DFT-r2SCAN predicts that Ti4N (Pmna) has a density of 4.69 g/cm³, an energy above competing phases of 25 meV/atom, a cohesive energy of 5.55 eV/atom and a states at Fermi level of 0.59 per eV per atom.
DFT-r2SCAN gives double perovskite Ca2ScSbO6 a density of 4.68 g/cm³, an energy above competing phases of -54 meV/atom and a cohesive energy of 5.74 eV/atom.
DFT-r2SCAN gives chromium arsenide (P63/mmc) a density of 6.31 g/cm³, an energy above competing phases of -107 meV/atom, a cohesive energy of 3.58 eV/atom and a states at Fermi level of 0.32 per eV per atom. In the lab, CrAs (B31 (MnP type), Pnma) shows a density of 6.81 g/cm³.
DFT-r2SCAN predicts that Fe64Si63As (Pm-3m) has a density of 6.91 g/cm³, an energy above competing phases of 24 meV/atom, a cohesive energy of 4.90 eV/atom and a states at Fermi level of 0.16 per eV per atom.